Calculated properties

Q: What does PET-OMat-S (machine-learned potential) give for Au7Fe (space group Fm-3m) (remark: not the ground state)?
A: The incompressibility is 136 GPa.

Task: estimate the GGA-PBE result for Ag2MnSn (space group Fm-3m).
Answer: highest spin moment of any atom 3.936 μB

Q: What does r²SCAN give for spinel Y2CdSe4?
A: The harmonic mean of the directional hole effective masses is 0.420 m0.

Task: estimate the rev-vdW-DF2 result for TiTa2Nb3N6 (space group P3m1) (remark: doubtful: it includes the strain energy of another functional's geometry).
Answer: formation energy -1.49 eV per atom